Simulation summary

HSE06 gives a Nb substitutional on Mo (site 1 of 3) in tantalum tungsten molybdenum nitride (TaW₃Mo₃N₇) in Cm, #8 (1 in 9) a ΔE_sub of -2.2 eV.

r2SCAN+SOC predicts that a Si substitutional on Ga (5-fold site) in La-Pt-Ni-Ga compound La₂Pt₄NiGa₃ in C222, #21 (1 in 9) has a DOS near EF (about ±0.4 eV) of 0.597 states/eV per atom.

PBEsol+DMFT gives a Pb substitutional on Ga in Heusler FeCo₂Ga (1 in 8) a largest screened d-shell local moment in the paramagnetic phase of 2.594 μB and a largest instantaneous d-shell magnetic moment of 2.792 μB.

PBEsol predicts that cesium sodium zinc sulfide (CsNaZnS₂) in C2/c, #15 has a formation energy of -1.1 eV/atom.

LDA predicts that Pb substituting for Si in TcSi in P213 (1 in 16) (remark: doubtful: it includes the strain energy of another functional's geometry) has a ΔE_sub of 3.9 eV.

AK13 gives cadmium chromium tin oxide (CdCr₂SnO₆) in R3, #146 a theoretical maximum gap around the Fermi energy of 1.743 eV and a theoretical E_gap (HOMO-LUMO) of 1.743 eV.

r2SCAN predicts that chromium(III) nitride in P6₃/mmc, #194 has a DOS near EF (about ±0.2 eV) of 0.649 states/eV per atom.

HSE06 gives Mg2ZrTiO6 in R3 a theoretical Eg of 5.2 eV.

HSE06 predicts that a Mn substitutional on Cu in 2H delafossite YCuO₂ (1 in 8) has a ΔE_sub of -0.3 eV.

r2SCAN0+SOC gives KCuBi2S4 in P21 a theoretical maximum gap around the Fermi energy of 1.857 eV and a theoretical E_gap (HOMO-LUMO) of 1.857 eV.

r2SCAN predicts that the Y-Co-Ga compound Y₂Co₂Ga in P4/mbm, #127 has a unit cell dimension a of 7.045 angstrom and a unit-cell edge length c of 3.844 angstrom.

r2SCAN predicts that Sn substituting for As in ZrNi5As in P4/mmm (1 in 4) has a DOS near EF (about ±0.4 eV) of 0.403 states/eV per atom.